* protolytic elimination of HCl from Mo(OH)2Cl2 + H2O to form Mo(OH)3Cl in the gas phase: ωB97M-V//ωB97X-D3(BJ) (remark: this method missed its lab check on activation energies; the saddle lies below the separated products) transition-state enthalpy relative to the separated reactants at 298 K for the triplet pathway -12.2 kJ mol⁻¹